1. methylated amorphous SiO2 (a model of SiOCH), with 2.8 Si-CH3 and 1.4 OH per nm², reaction O-H* + HfCp(OMe)3 → O-Hf(C5H5)(OMe)2* + MeOH (HfCp(OMe)3 = (cyclopentadienyl)trimethoxohafnium), 1.45 nm² cell, gas at 10 Pa: transition-state theory on HSE06-D3(BJ)//r2SCAN+rVV10 (remark: r2SCAN+rVV10 missed its lab check on sticking probabilities; one patch of a glass that a learned potential made; the slab may have a lower form) common logarithm of the net per-site reaction rate in s⁻¹ at 150 °C, competition from other reactions ignored 4.1, common logarithm of the net per-site reaction rate in s⁻¹ at 250 °C, competition from other reactions ignored 3.4, common logarithm of the net per-site reaction rate in s⁻¹ at 350 °C, competition from other reactions ignored 2.2, common logarithm of the net per-site reaction rate in s⁻¹ at 450 °C, competition from other reactions ignored 1.3